monoclinic TiPtCo$_{2}$ [P2$_{1}$/m, no. 11] by EAM (force field) -> Debye temperature from elastic wave velocities 285.4 K
tetragonal AgCuAlInTe$_{4}$ [I-4, no. 82] by SOGGA -> Debye temperature from elastic wave velocities 193.7 K
monoclinic Hf$_{7}$NbIn$_{4}$ [Cm, no. 8] by MACE-MPA-0 (machine-learned potential) -> Debye temperature from elastic wave velocities 237.3 K
monoclinic Ba$_{2}$SrB$_{2}$O$_{6}$ [C2/m, no. 12] by PBEsol -> Debye temperature from elastic wave velocities 353.4 K
rhombohedral Cu$_{3}$AgAl$_{4}$O$_{8}$ [R-3m, no. 166] by PBEsol -> Debye temperature from elastic wave velocities 582.6 K
monoclinic TaAgPt$_{3}$ [Cm, no. 8] by EAM (force field) -> Debye temperature from elastic wave velocities 163.9 K
monoclinic Pd$_{4}$Pt$_{4}$Si [Cm, no. 8] by PET-MAD-S 1.6 (machine-learned potential) -> Debye temperature from elastic wave velocities 166.6 K
orthorhombic Mg$_{2}$Ir$_{2}$Li$_{3}$Zn [C222, no. 21] by PET-OMAD-S (machine-learned potential) -> Debye temperature from elastic wave velocities 289.4 K
cubic VCrFeSi [F-43m, no. 216] by PBEsol -> Debye temperature from elastic wave velocities 629.5 K
triclinic SnGe$_{3}$STe$_{2}$Se [P1, no. 1] by r2SCAN -> Debye temperature from elastic wave velocities 205.5 K
trigonal TaSiGe [P3$_{1}$12, no. 151] by PET-OMat-S (machine-learned potential) -> Debye temperature from elastic wave velocities 435.1 K
orthorhombic CaAgCu$_{2}$Ni$_{2}$ [Imm2, no. 44] by SevenNet-0 (machine-learned potential) -> Debye temperature from elastic wave velocities 305.6 K
orthorhombic AlB$_{2}$PAs$_{2}$ [Imm2, no. 44] by PET-OMat-S+D3(BJ) (machine-learned potential) -> Debye temperature from elastic wave velocities 591.4 K
monoclinic BaIrCu [C2/m, no. 12] by PBEsol -> Debye temperature from elastic wave velocities 194.2 K
Ti2CoGa [P4/mmm] by PBEsol -> Debye temperature from elastic wave velocities 388.9 K
Ba3Sr2Ca [Cmmm] by PBEsol -> Debye temperature from elastic wave velocities 122.2 K
RuCoCu4Au3 [Imm2] by PET-OMat-S (machine-learned potential) -> Debye temperature from elastic wave velocities 244.1 K
monoclinic TaNb$_{6}$Ru$_{7}$ [C2/m, no. 12] by PBEsol -> Debye temperature from elastic wave velocities 399.6 K
orthorhombic Ti$_{2}$NbP [Cmcm, no. 63] by r2SCAN -> Debye temperature from elastic wave velocities 524.5 K
monoclinic YSc$_{3}$Al$_{4}$O$_{12}$ [Pm, no. 6] by HSE06 -> Debye temperature from elastic wave velocities 824.9 K
orthorhombic CoAg$_{3}$Ti$_{4}$ [C222, no. 21] by EAM (force field) -> Debye temperature from elastic wave velocities 286.4 K
rhombohedral Cd$_{2}$Zn$_{2}$Se$_{3}$Te [R3m, no. 160] by PBEsol -> Debye temperature from elastic wave velocities 208.9 K
TaNb2Mo3 [Cmm2] by PBEsol -> Debye temperature from elastic wave velocities 354.3 K
BaSrGe4Sb4 [P2/m] by N12 -> Debye temperature from elastic wave velocities 225.1 K